HSE06@PBE gives an isolated sheet of Ge2Bi3SbTe8 (biaxially strained in plane by +1.5%) an EA of 4.16 eV.
PBEsol+SOC gives a sheet of WS2 (on the lattice of WSe2) a calculated energy band gap of 0.79 eV.
LAK predicts that monoclinic YIn5N6 in P2/m has an electron effective mass of 0.12 m0.
DFT-PBEsol predicts that monoclinic CoPt3Si4 in Pm has an a-axis lattice constant of 5.385 Å, a unit-cell parameter b of 3.512 Å, a lattice parameter c of 5.887 Å, a ρ_calc of 11.28 g/cm3, an avg. NN distance r_NN of 2.350 Å and an angle β between the conventional lattice vectors a and c of 90.39 °.
DFT-PBEsol predicts that an isolated sheet of Nb2SnMoS8 (uniaxial strain of +1.6% parallel to the shortest primitive vector) has a calculated energy band gap of 0.00 eV.
PBE0@PBE predicts that Mg2Al2O5 in P-1 has a calculated minimum direct band gap of 5.822 eV.
revPBE gives RuIr2VO8 in Cmm2 (on the lattice of RuIr2NbO8) a DOS within ~0.4 eV of E_F of 0.570 states/eV per atom, a spin polarization near the Fermi level of 14.87 % and a maximum local spin moment of 0.818 μB.
HSE06@PBE predicts that InGaAl2N4 in P-42m (-0.8% uniaxial strain along [001]) has a calculated energy band gap of 3.14 eV.